Simulation summary

formula, space group, system, experimental value, method, remark, result
rhombohedral Ta4Nb2VC7, R3m, -, -, MS0, doubtful: it includes the strain energy of another functional's geometry, heat of formation -0.5 eV/atom
trigonal TaCrGaC (11-20) surface, P-3m1, slab thickness = 6.0 Å, -, r²SCAN+rVV10, -, electronic density of states near the Fermi level (within about 0.2 eV) 0.436 states/eV per atom; spin polarization near the Fermi level 37.54 %; maximum local spin moment 2.565 μ_B
tetragonal TiRu6Al5, I4/mmm, "neutral aluminum vacancy defect (VAl) (site 1 of 3), 24-atom supercell", -, SOGGA11, -, electronic density of states near the Fermi level (within about 0.4 eV) 0.873 states/eV per atom
monoclinic alumina (Al2O3), C2/c, "(001) facet, slab thickness = 11.6 Å", Al2O3 (phase not stated): electron affinity 1.92 eV, sX-LDA, -, electron affinity (EA) 2.4 eV
BaRhPt2Ga4, R-3m, -, -, DFT (r2SCAN), -, heat of formation -0.7 eV/atom
MgIn2As2, -, "film, in (10-10) orientation,, slab thickness of about 10 Å, indexed in the ordered cell, In atoms nearest the surface replaced with Al", -, WC, doubtful, electronic density of states near the Fermi level (within about 0.2 eV) 0.573 states/eV per atom
monoclinic Sc3Pd2Al2Ga2, Pm, -, -, DFT-PBEsol, -, calculated electronic band gap 0.0 eV
orthorhombic AuAg2InSn, Fmm2, -, -, DFT (r2SCAN), -, cell volume per atom 21 Å^3/atom
tetragonal USiSe, I4/mmm, "neutral boron interstitial (B(i)), 30-site supercell, all Δμ = 0 relative to the elemental phases", -, DFT (r2SCAN), doubtful, E_form 0.3 eV
tetragonal WRh2 (001) surface, I4_1/amd, slab thickness = 5.7 Å, -, DFT-PBEsol, -, electronic density of states near the Fermi level (within about 0.2 eV) 1.255 states/eV per atom
tetragonal HfTaN (100) surface, P4/nmm, slab thickness = 4.9 Å, -, r²SCAN+D3(BJ)+SOC, -, WF 3.3 eV
hexagonal Rb2NaP, P6_3/mmc, "neutral rubidium vacancy defect (VRb), 32-site supercell, all Δμ = 0 relative to the elemental phases", -, DFT-PBEsol, -, E_form 0.9 eV
monoclinic LaCoN3 (010) surface, C2/m, slab thickness = 6.0 Å, -, BLYP, -, WF 2.3 eV
monoclinic TiPd7, C2/m, "nickel dopant on a palladium site (NiPd) (next to 12 Pd), sublattice concentration 1/28", -, r²SCAN+rVV10, -, electronic density of states near the Fermi level (within about 0.4 eV) 0.814 states/eV per atom; spin polarization near the Fermi level -5.19 %; net spin magnetization integrated over the cell 1.319 μ_B; maximum local spin moment 1.098 μ_B
monoclinic Ge5Si (110) surface, C2/m, 7.6 Å film with H-terminated surfaces, -, mBEEF, -, ionization potential (IP) 5.3 eV
tetragonal Mg2WRh3, P4/mmm, "lead dopant on a magnesium site (PbMg), sublattice concentration 1/8", -, DFT (r2SCAN), -, substitution energy E_sub 0.5 eV
hexagonal Y6PdIn2, P-62m, "neutral indium vacancy defect (VIn), 27-site supercell, all Δμ = 0 relative to the elemental phases", -, DFT-PBEsol, -, E_form 2.2 eV
In2Al3PAs4, Cm, "(010) surface, 6.1 Å film", -, TM, -, ionization potential (IP) 5.3 eV
KHSe3, P-1, "(100) surface, 6.3 Å film", -, DFT (LDA), -, electron affinity (EA) 3.8 eV
Y2Cu2O5, C2/m, "(010) surface, 7.8 Å film", -, DFT-PBEsol, doubtful: the gap is so narrow that the bands may be crossed or inverted, calculated minimum direct energy gap 0.085 eV
orthorhombic Zr3Co, Cmcm, -, -, DFT-PBEsol, -, electronic density of states near the Fermi level (within about 0.4 eV) 1.137 states/eV per atom
orthorhombic lanthanum tantalate (LaTaO4), Cmc2_1, "gadolinium dopant on a tantalum site (GdTa), sublattice concentration 1/4", -, DFT (r2SCAN), doubtful: it includes the strain energy of another functional's geometry, substitution energy E_sub 3.5 eV
orthorhombic AlBP2, Pmn2_1, "gallium dopant on an aluminum site (GaAl), sublattice concentration 1/8", -, r²SCAN+D4, -, substitution energy E_sub 0.3 eV
tetragonal LaRu2GeP (100) surface, I4mm, slab thickness = 6.2 Å, -, r²SCAN+SOC, -, electronic density of states near the Fermi level (within about 0.2 eV) 0.735 states/eV per atom
La5Pd2Au, I4/mcm, "neutral La vacancy (12-fold site), 32-atom cell, from the pure elements", -, r²SCAN+SOC, doubtful: it includes the strain energy of another functional's geometry, E_form 1.3 eV
rhombohedral Fe4CoGa2 (0001) surface, R-3m, slab thickness = 11.6 Å, -, DFT (LDA), -, total magnetic moment per atom 1.2 μ_B/atom
tetragonal Al4P2AsSb, I-4, "neutral antisite aluminum on the arsenic sublattice (AlAs), 40-atom supercell", -, hybrid DFT (HSE06), -, calculated energy gap between occupied and unoccupied states 0.616 eV
4Hb-tantalum diselenide, -, "vanadium dopant on a tantalum site (site 2 of 2), V doping level: 25%", -, DFT-PBEsol, doubtful, spin polarization near the Fermi level -9.85 %; net spin magnetization integrated over the cell 0.829 μ_B
cobaltite (cobalt sulfarsenide), -, -, -, hybrid DFT (HSE06), -, calculated minimum direct energy gap 2.191 eV
triclinic Ca2Mg3ZnIn, P-1, -, -, DFT-PBEsol, -, heat of formation -0.2 eV/atom
MgLaCu, P-62m, -, -, r²SCAN+SOC, -, electronic density of states near the Fermi level (within about 0.4 eV) 0.818 states/eV per atom
triclinic AsNbO4, P-1, "freestanding sheet, 1 monolayer", -, rVV10, -, reciprocal of the direction-averaged inverse hole effective mass 2.199 mₑ